compound	space group	case	theory	remark	result	expt.
tetragonal FeO3Y	P4mm	-	HSE06	not the ground state	largest spin moment on one atom 4.179 μB	-
antifluorite K2ReCl6	Fm-3m	+3% uniaxial strain along [001]	HSE06	not the ground state	largest spin moment on one atom 2.614 μB; energy relative to the unstrained cell 0.951 meV/atom; uniaxial stress, positive in tension 0.442 GPa	unstrained K2ReCl6 (Fm-3m): ordered moment = 2.6 μB (for Re, neutron diffraction)
TlAgMnSnCl6	R3	on the lattice of TlAgMnSnBr6	PBEsol	-	largest spin moment on one atom 4.413 μB; median energy of the optical transitions 5.910 eV	-
tetragonal CuNb2O6	P42/mnm	-	PBEsol	-	largest spin moment on one atom 0.613 μB	-
orthorhombic CrFeIr2	Pmmm	+2% biaxial strain in the (001) plane	HSE06	doubtful: the run may have ended in a false, metastable or unconverged electronic or spin state	largest spin moment on one atom 3.478 μB	-
rhombohedral Ag2Mn2NiO6	R3	at 6 GPa	SCAN0	-	largest spin moment on one atom 2.950 μB	-
Ba3SrFe2O9	P-3m1	-	r2SCAN	-	largest spin moment on one atom 2.396 μB	-
monoclinic F2MnS6	C2/m	-3.6% biaxial strain in the (010) plane, other dimensions held	rev-vdW-DF2	-	largest spin moment on one atom 4.420 μB; energy relative to the unstrained cell 18.09 meV/atom; mean in-plane stress, positive in tension -4.391 GPa	-